Calculated properties

Al3 Ni2 Y1 (P6/mmm, No. 191) (-3% biaxial strain in the (11-20) plane) was studied in PET-OMat-S (machine-learned potential), where its strain energy equals 20.76 meV/atom and its half-trace of the in-plane stress tensor (compression negative) equals -7.252 GPa.